DFT results

Formula; Space group; System; Method; Remark; Substitution energy [eV]
Lu2C3N6; R32; S substituting for N, 1 in 24; HSE06 hybrid DFT; -; 2.5
Fe4CoPt3; C2/m; Pd substituting for Pt (next to 4 Co and 8 Fe), 1 in 12; MACE-MPA-0 (machine-learned potential); -; 0.6
monazite-type lanthanum orthoarsenate; P2₁/c, no. 14; substitutional phosphorus on the arsenic site (P_As), 1 in 4; DFT (PBEsol); -; -3.9
CaScCuSe3; Cmcm; Pb substituting for Cu, 1 in 6; OFR2; doubtful: it includes the strain energy of another functional's geometry; 3.2
Y5HfP6; C2/m; As substituting for P (site 1 of 2), 1 in 18; DFT (PBEsol); -; 0.3
Li₂Sn₂Se₃; P-1, no. 2; substitutional lead on the tin site (Pb_Sn), 1 in 10; HSE06 hybrid DFT; doubtful: the cells may differ in a second way, such as a distortion that only some of them made, so their differences needn't come from the stated change; -0.4
cubic perovskite barium zirconium oxide; -; substitutional titanium on the zirconium site (Ti_Zr), 1 in 8; r2SCAN meta-GGA; -; 1.2
Ti₃Se₄; P6₃/m, no. 176; substitutional zirconium on the titanium site (Zr_Ti), 1 in 12; DFT (PBEsol); -; -0.2
LaTa₂N₄; Cmcm, no. 63; substitutional lutetium on the lanthanum site (Lu_La), 1 in 6; MACE-MPA-0 (machine-learned potential); -; -0.4
Sn₃PtS₃Se₅; P3m1, no. 156; substitutional indium on the tin site (In_Sn) (site 2 of 3), 1 in 9; HSE06 hybrid DFT; doubtful: it includes the strain energy of another functional's geometry; 0.5
ZrTi₃Pt₄Si₄; Pm, no. 6; substitutional tantalum on the titanium site (Ta_Ti) (site 1 of 3), 1 in 6; HSE06 hybrid DFT; doubtful: it includes the strain energy of another functional's geometry; 0.8
Ta₁₀Ge₅Si; F222, no. 22; substitutional tungsten on the tantalum site (W_Ta) (4-fold site), 1 in 20; DFT (PBEsol); -; 0.9
Ca₄Bi₆O₁₃; Pm, no. 6; substitutional sodium on the calcium site (Na_Ca), 1 in 8; HSE06 hybrid DFT; -; 4.5
TiTa₃Mo₄; P4/mmm, no. 123; substitutional niobium on the tantalum site (Nb_Ta) (site 2 of 3), 1 in 12; DFT (PBEsol); -; 0.1
SbAsTe₃; C2/m, no. 12; substitutional sulfur on the antimony site (S_Sb), 1 in 6; PET-OMat-S (machine-learned potential); doubtful: it includes the strain energy of another functional's geometry; 1.5
MgZn3Se4; P-43m; P substituting for Se, 1 in 16; r2SCAN meta-GGA; -; 2.4
Nb₂Te; P4/nmm, no. 129; substitutional sulfur on the tellurium site (S_Te), 1 in 8; PET-OMat-S (machine-learned potential); doubtful: it includes the strain energy of another functional's geometry; -1.0
InAlBP3; P3m1; S substituting for P (next to 1 B), 1 in 27; r²SCAN+SOC; -; 0.2
Fe₅Al₆; C2/m, no. 12; substitutional nickel on the iron site (Ni_Fe) (8-fold site), 1 in 15; MACE-MPA-0 (machine-learned potential); -; -0.9
K2NiF4-type Ba₂ZrO₄; -; substitutional germanium on the oxygen site (Ge_O) (next to 1 Zr), 1 in 20; vdW-DF2; doubtful: it includes the strain energy of another functional's geometry; 8.6
BaMgPt2In; I-4m2; Ge substituting for In, 1 in 5; r2SCAN meta-GGA; -; 0.1
spinel zinc gallium oxide; -; substitutional iridium on the zinc site (Ir_Zn), 1 in 4; WC; doubtful: it includes the strain energy of another functional's geometry; 6.3
stannite copper cadmium tin selenide; I-42m, no. 121; substitutional oxygen on the selenium site (O_Se), 1 in 16; DFT (PBEsol); -; -0.5
Ba₂ScAsO₆; Fm-3m, no. 225; substitutional phosphorus on the arsenic site (P_As), 1 in 4; PET-OMat-S+D3(BJ) (machine-learned potential); -; -1.6